First-principles data

Task: estimate the r2SCAN meta-GGA result for Zr3Ac2O9 (space group Pmma, no. 51).
Answer: formation energy from the elements -3.7 eV per atom